amorphous oxide of In and Ga in the atomic ratio 1:2, Ga atom (bonded to 4 O at 1.82 to 1.93 Å), defect-free, quenched sample 6 by HSE06 on r2SCAN geometries (remark: such values missed their lab check; a learned potential made the glass) => NQCC C_Q for Ga-71 25.3 MHz
SiO₂/4H-SiC(112̄0), Si atom (bonded to 3 O at 1.61 to 1.65 Å and 1 C at 1.82 Å; 1.3 Å from the defect's centre; 0.4 Å into the amorphous SiO2 from the interface) at a Si vacancy (charge -2; 0.7 Å into the 4H-SiC from the interface) in a stack by PBEsol ΔSCF on HSE06 geometries (remark: atoms' shifts narrowly missed their lab check; one small model of the interface; atoms move off their sites; not converged with the cell's size; the frozen core made Si's shifts 12% too large in test molecules) => ΔBE (Si 2p, same atom, with defect minus without) -0.10 eV, Si 2p binding-energy shift excluding final-state screening, vs. the same atom with no defect -0.64 eV, contribution of final-state screening to the silicon 2p XPS shift compared with the same atom without the defect 0.54 eV
Si(110), with one H on each top Si atom, etch step (*Si)(*SiH)2Si(CH3) + HCl(g) → (*Si)(*SiH)SiCl(CH3) + *SiH2 (HCl breaking the Si-Si chain bond), 1.25 nm² cell by RPBE//r2SCAN+rVV10 (remark: r2SCAN+rVV10 missed its lab check on barriers) => forward barrier from the adsorbed state 2.03 eV, transition-state energy relative to the separated reactants 2.07 eV, back-reaction barrier 0.33 eV, effective barrier (largest energy rise from an earlier to a later state along the pathway) 2.07 eV
fluorinated m-HfO₂(1̄11) with 18.3 F/nm², reaction Hf* + 4 F* + 2 Zn(C2H5)2(g) → Hf vacancy + HfF2(C2H5)2(g) + 2 ZnF(C2H5)(g) at a top Hf atom (originally bonded to 6 F; already out on the surface, 6.3 Å from its lattice site), in a rebuilt form of the surface, 1.31 nm² cell by ωB97M-V//r2SCAN+rVV10 (remark: r2SCAN+rVV10 missed its lab check on which materials etch; the surface has many rebuilt forms, and lower ones may exist; the surface is metastable, as it has a lower form) => overall energy of reaction per atom etched 4.81 eV
one Mn atom adsorbed on the Cu(111) slab with an applied equibiaxial tensile strain of 1.5% by RPBE (remark: the same calculation in r2SCAN+rVV10 missed its lab check on metal adatoms) => adsorption energy relative to the free atom (negative = bound) -2.050 eV
wurtzite GaN (P6₃mc, No. 186), defect pair of S incorporated on the N sublattice and Fe incorporated on the Ga sublattice, charge 0, spin 2, about Cs symmetry, nucleus: Ga with 4 N at 1.92 to 1.97 Å, 2.88 Å from the atom with the most spin, mean of 2 alike by HSE06 hybrid DFT (remark: the isotropic part lacks core polarization) => ⁶⁹Ga principal hyperfine coupling constant (smallest in magnitude) 2.80 MHz, ⁶⁹Ga principal hyperfine coupling constant (second largest in magnitude) 3.73 MHz, principal value of A(⁶⁹Ga) with the greatest magnitude 5.28 MHz
amorphous Ga2O3, Ga atom (bonded to 4 O; 3.34 Å from the defect) (the lower in coupling of 2 such) at an O vacancy (charge 0; the missing O was bonded to 3 Ga; nearest metals Ga at 1.4 Å, Ga at 1.5 Å, Ga at 2.3 Å, Ga at 3.3 Å and Ga at 3.3 Å) by HSE06 on r2SCAN geometries (remark: such values missed their lab check; a learned potential made the glass) => NQCC C_Q for Ga-71 -7.5 MHz
bare monoclinic HfO2(001), surface O atom (bonded to O and 2 Hf; level with the adsorbate-free surface's top heavy atom; one of 2 alike) beside reacted F2 (split into 2 × F (on Hf)), coverage 0.95 per nm² by PBEsol ΔSCF on r2SCAN+rVV10 geometries (remark: its lab check passed, but had no case like this; the surface is metastable, as it has a lower form; other products may be lower; less sure, as electrons probably drifted into a level that the hole pulls down) => EB(O 1s) (adsorbate-free surface E_vac = 0, calibrated to one experimental line) 537.88 eV, XPS chemical shift of O 1s from the substrate component 1.70 eV
Co diffusion along the (10-13)[1-210] symmetric tilt grain boundary in hcp Ru by GGA-PBEsol (remark: the same calculation in r2SCAN missed its lab check) => energy of substitutional Co above the most favourable Co configuration there 0.00 eV, energy difference between the substitutional Co–vacancy pair on Ru sites and the most stable state of Co there 2.16 eV, ΔE of the Co interstitial or interstitialcy vs. the most stable Co configuration there 2.66 eV
bare bixbyite Y2O3(111), O atom (bonded to Mo, and to Y of the surface) of intact adsorbed MoO2Cl2, coverage 0.52 per nm² by r2SCAN ΔSCF on r2SCAN+rVV10 geometries (remark: not checked against measurements; partly dissociated, with a bond stretched by over 18%; at best metastable, as a reacted form is lower) => O 1s binding-energy shift excluding final-state relaxation, relative to O bound to Mo in gaseous MoO₂Cl₂ -1.06 eV
Rh (Fm-3m), randomly placed Ar atoms on Rh sites, 5.8 per 100 lattice sites by GGA-PBEsol => d_min(Ar–Ar) 2.60 Å, shortest Ar–Rh distance 2.50 Å, d_min(Rh–Rh) 2.51 Å
hydroxylated monoclinic ZrO2(-111), with 4.5 bridging OH per nm², Ti atom (bonded to 4 Cl, and to 2 O of the surface) of intact adsorbed TiCl4, coverage 0.75 per nm² by r2SCAN ΔSCF on r2SCAN+rVV10 geometries (remark: not checked against measurements; a bond of the surface opens; less sure for a transition metal in a compound) => initial-state contribution to the Ti 2p3/2 core-level shift relative to Ti bonded to 4 Cl in gas-phase TiCl₄ -0.63 eV
β-Si3N4(0001) with 6.0 NH2 and 6.0 NH per nm², reaction N-H* + Cu(dmap)2 → N-Cu(dmap)* + Hdmap (first ligand exchange; dmap = 1-dimethylamino-2-propoxo), 1.50 nm² cell by HSE06-D3(BJ)//r2SCAN+rVV10 (remark: r2SCAN+rVV10 missed its lab check on barriers) => Ea (relative to the adsorbed state) 0.91 eV, transition-state energy relative to the separated reactants -0.06 eV, Ea,rev (from adsorbed products) 0.07 eV, overall activation energy, largest rise from any state to a later one, with desorption included 1.42 eV
amorphous SiO₂ surface carrying 4.1 × 10¹⁴ OH/cm², band of the Si-O stretch of O bonded to Ru and Si (mixed with the Si-O stretch of OH bonded to Si; the lower in wavenumber of 2 such; one mode per cell) at the reacting site after the step O-H* + O-Ru(C5H5)* → (O)2Ru* + CpH (earlier: RuCp2 binds at O-H and loses Cp as CpH), 1.5 nm² cell by rev-vdW-DF2 (remark: one small patch, and a learned potential made the glass; the product may have lower forms) => mean bond distance of the stretching bonds 1.632 Å
amorphous Ga-Zn oxide (Ga:Zn = 1:1), O atom (bonded to 2 Ga and 1 Zn; 2.76 Å from the defect) at an O vacancy holding one H (charge -1; as H on metal; the missing O was bonded to 1 Ga and 3 Zn; nearest metals Zn at 1.7 Å, Ga at 1.7 Å, Zn at 1.8 Å, Zn at 2.1 Å and Zn at 3.7 Å) by LAK on r2SCAN geometries (remark: such values missed their lab check; a learned potential made the glass; it may ionize in a larger cell; metals trap two of the electrons) => ¹⁷O quadrupole coupling C_Q (eQV_zz/h) 4.97 MHz
4H-SiC, defect pair of S incorporated on the C sublattice and B incorporated on the C sublattice, 4H polytype, charge 0, spin 1/2, on the hexagonal site of C and the quasi-cubic site of C, about C1 symmetry, nucleus: Si with 3 C at 1.84 Å and 1 S at 2.28 Å, with the most spin by r2SCAN on HSE06 geometries (remark: probably depends on the cell's size) => spin density integrated over the atom's Voronoi cell 0.225 electrons
hydroxylated α-Al₂O₃ (0001) with a bridging OH density of 15.3 nm⁻², reaction O-H* + (O)2Ta(NtBu)(NEt2)* → (O)3Ta(NtBu)* + HNEt2 (later ligand exchange; following O-H* + Ta(NtBu)(NEt2)3 → O-Ta(NtBu)(NEt2)2* + HNEt2 and then O-H* + O-Ta(NtBu)(NEt2)2* → (O)2Ta(NtBu)(NEt2)* + HNEt2; the grafted Ta is bonded to two O and one OH of the surface), 1.37 nm² cell by transition-state theory on rev-vdW-DF2//r2SCAN+rVV10 (remark: r2SCAN+rVV10 missed its lab check on barriers; the products lie above the transition state) => common logarithm of the barrier-crossing rate coefficient in s⁻¹ at 100 °C 11.1, common logarithm of the barrier-crossing rate coefficient in s⁻¹ at 200 °C 11.4, common logarithm of the barrier-crossing rate coefficient in s⁻¹ at 300 °C 11.7, common logarithm of the barrier-crossing rate coefficient in s⁻¹ at 400 °C 11.9
sinoite (Si₂N₂O), Co incorporated on the Si sublattice, net spin 5 μB at charge 0 and 4 μB at charge -1 by DD-r2SCAN (remark: such barriers missed their lab check, and real ones can be far lower) => Marcus activation energy for hole capture by the defect in charge state -1 0.38 eV
a free-standing (111) film of 6 cation layers cut from polar orthorhombic (Pca21) ZrO2, polar axis c, with 1 × (OH⁻ added on the positive face and H⁺ added on the negative face), doped with 2 Al for Zr and 1 O vacancy per 46 Å² cell, dopants in the outermost cation layer at the polarization's positive face by r2SCAN+rVV10 (remark: this method missed its lab check; includes a lasting rearrangement of the host) => Al segregation energy with respect to the middle of the slab (negative values favor segregation) -0.769 eV per Al
amorphous oxide of In and Ga in the atomic ratio 1:1, In atom (bonded to 4 O; 3.42 Å from the defect) at an O vacancy holding one H (charge +1; as H on metal; the missing O was bonded to 1 In and 2 Ga; nearest metals Ga at 1.9 Å, In at 2.3 Å, Ga at 2.8 Å, In at 3.5 Å and In at 3.6 Å) by LAK on r2SCAN geometries (remark: such values missed their lab check, which had only other elements; a learned potential made the glass) => ¹¹⁵In nuclear quadrupole coupling constant (C_Q) 343 MHz
BF* + H* → HF* + B* on Ir(100) by r2SCAN+rVV10//rev-vdW-DF2 (remark: the same calculation in rev-vdW-DF2 missed its lab check) => energy barrier measured from the isolated adsorbed reactants 2.09 eV
bixbyite In2O3 (Ia-3), vanadium (V, which isn't a vacancy) on In's site, charge +1, spin 1/2, on the In site with 6 O at a mean 2.19 Å, about C2 symmetry, nucleus: In with 6 O at 2.15 to 2.35 Å, 3.37 Å from the atom with the most spin, mean of 2 alike by HSE06 hybrid DFT (remark: the isotropic part lacks core polarization) => smallest-magnitude principal value of the ¹¹⁵In hyperfine tensor 39.2 MHz, principal ¹¹⁵In hyperfine coupling constant of intermediate magnitude 39.4 MHz, largest-magnitude principal component of the indium-115 hyperfine interaction 41.7 MHz
product complex in the VOCl₂ + CH₃Cl abstraction channel of the gas-phase VOCl₃ + CH₃ reaction, doublet by ωB97M-V//ωB97X-D3(BJ) (remark: not checked against measurements) => enthalpy at 298 K with respect to the infinitely separated reactants -150.5 kJ/mol
InN (P63mc) with S on 6.25% of the N sites (2.0×10²¹ cm⁻³), periodic array of neutral dopants, at the undoped r2SCAN lattice, no spin-orbit coupling by LAK on r2SCAN geometries (remark: the same calculation in HSE06 missed its lab check) => EF − EV 2.355 eV, upward shift of the absorption onset energy 2.267 eV, electron optical mass 0.559 m_e, bare free-carrier plasmon energy 2.22 eV
bare anatase TiO2(101), one impact of a neutral 25 eV Ar atom, incident along the normal, aimed at a point 0.1 Å from the highest Ti atom, on a line that passes 1.58 Å from O at the top and 0.10 Å from Ti 0.9 Å below the top, slab at 0 K, depths below the host's highest atom, negative above it by r2SCAN molecular dynamics (remark: one trajectory, not a mean) => instantaneous penetration depth of the projectile at 45.8 fs -0.71 Å, instantaneous penetration depth of the projectile at 62.7 fs -1.21 Å, instantaneous penetration depth of the projectile at 79.3 fs -1.73 Å, instantaneous penetration depth of the projectile at 96 fs -2.25 Å, instantaneous penetration depth of the projectile at 114.4 fs -2.82 Å
an extra Rh atom in amorphous Y2Si2O7, charge -1, Fermi level at mid-gap, mean over cells' lowest sites by r2SCAN meta-GGA (remark: not checked against measurements; a learned potential made the glass) => solution energy relative to bulk Rh 3.22 eV, dissolution energy with respect to a free Rh atom -2.19 eV
bare Cu2O(111), surface O atom (bonded to 3 Cu, and to Ga of the adsorbate; 0.4 Å below the adsorbate-free surface's top heavy atom) beside reacted GaEt3 (split into C4H10Ga (on O) and C2H5CuO (with CuO from the slab, with no bond to the surface)), coverage 0.81 per nm² by HSE06 ΔSCF on r2SCAN+rVV10 geometries (remark: its lab check passed, but had no case like this; another termination may be more stable; the surface is metastable, as it has a lower form; includes a rearrangement of the slab; other products may be lower) => EB(O 1s) (adsorbate-free surface E_vac = 0, calibrated to one experimental line) 535.78 eV, XPS chemical shift of O 1s from the substrate component 0.11 eV
Ti (P6₃/mmc, No. 194), Clᵢ migration, in the fastest direction, within the (001) plane, under 1 bar of Cl2, as if the solution stayed dilute and no compound formed by RPBE + harmonic transition-state theory on rescaled r2SCAN geometries and vibrations (remark: not checked against measurements) => log10 permeability in atoms/(m·s) at 100 °C 1.5, log10 permeability in atoms/(m·s) at 400 °C 8.6, log10 permeability in atoms/(m·s) at 800 °C 11.9
Mo3Al (Pm-3n), free-standing 0.64 nm diameter [110] nanowire, 15 atoms per repeat, as Al4Mo11, 300 K, current along the wire, by projection on atomic spheres by r2SCAN meta-GGA (remark: another spin state competes) => relative contribution of under-coordinated atoms to the ballistic conductance 96.0 %
cubic La₂O₃, Cl interstitial defect, with the pure elements as reservoirs by rev-vdW-DF2 with HSE06 band edges (remark: a lower state may be missing; the guest may have taken a host atom's site; not checked against measurements) => formation energy with the Fermi level at midgap -0.22 eV, lowest-formation-energy charge state at midgap -1 e
cubic SrTiO₃ (Pm-3m) containing 2.1×10²¹ cm⁻³ substitutional F on O sites (4.17% site fraction), periodic array of neutral dopants, at the undoped r2SCAN lattice, no spin-orbit coupling by TASK on r2SCAN geometries (remark: not checked against measurements; forms that distort the whole host were lower) => number of conduction electrons per impurity atom 1
gaseous Fe(CO)3(PH3), name: tricarbonyl(phosphine)iron by binary-encounter-Bethe (BEB) theory on G0W0 levels//ωB97X-D3(BJ) (remark: not checked against measurements; a ground state's spin is unsure) => electron-impact total ionization cross section (TICS) at 8 eV 0.116 Å², electron-impact total ionization cross section (TICS) at 10 eV 0.726 Å², electron-impact total ionization cross section (TICS) at 12 eV 1.35 Å², electron-impact total ionization cross section (TICS) at 15 eV 2.44 Å², electron-impact total ionization cross section (TICS) at 20 eV 5.95 Å², electron-impact total ionization cross section (TICS) at 30 eV 11.5 Å²